DFT-r2SCAN predicts that Sr₃Sn₂GeF₁₈ [Immm, orthorhombic] has a volume per atom of 20 A^3/atom.
DFT-HSE06 predicts that an Au-for-Cu substitution in Ag₃Cu₂ [I4/mmm, tetragonal] (1 of 10 replaced) (remark: doubtful: it includes the strain energy of another functional's geometry) has a substitution energy E_sub of -0.3 eV.
DFT-PBEsol gives the (001) surface of KLiCu2Br4 [I222] (12.5 Å film) an ionization potential of 5.3 eV.
DFT-HSE06 gives MgIn₂AlSn₂ [Ibam, orthorhombic] (remark: doubtful: it includes the strain energy of another functional's geometry) an E_form of 0.0 eV per atom.
DFT-HSE06 predicts that a neutral Ca vacancy in CaIrNi [C2/m, monoclinic] (36-atom cell, μi = μi(pure element)) (remark: doubtful: it includes the strain energy of another functional's geometry) has a defect formation energy of 2.4 eV.
evGW0@r²SCAN gives TeAsI [P2₁/m, monoclinic] a calculated band gap of 1.5 eV.
DFT-r2SCAN gives LuSc₃Nb₄Si₄ [I4mm, tetragonal] an E_form of -0.7 eV per atom.
HSE06+D3(BJ) gives HfTaTi2Se8 [C2/m] (remark: doubtful: it includes the strain energy of another functional's geometry) an E_form of -1.2 eV per atom.
MS-PBEl predicts that neutral Bi on the Se site in ScBiSe [P4/nmm, tetragonal] (24-atom simulation cell) has a D(E) averaged from about 0.4 eV below to about 0.4 eV above EF of 0.459 states/eV per atom.
DFT-r2SCAN predicts that VNbO₄ [P4̄2₁m, tetragonal] has a maximum site-projected spin moment of 1.799 μB.
rVV10 predicts that AsSeCl [C2/m, monoclinic] has a lattice constant a of 12.50 angstrom, a b-axis length of 3.787 angstrom and a cell parameter along the c axis of 6.574 angstrom.
DFT-PBEsol predicts that the (112̄0) K₄CdBi₂ surface [R3̄m, rhombohedral] (12.2-Å-thick slab) has an electron affinity of 2.7 eV.